{"formula": "dissociative electron attachment to gas-phase RuO(OH)2 yielding O⁻ and Ru(OH)2", "xc": "PBE0-D3(BJ)//ωB97X-D3(BJ)", "remark": "not checked against measurements; a ground state's spin is unsure", "thermodynamic energy threshold E_thr at 0 K [eV]": 3.22}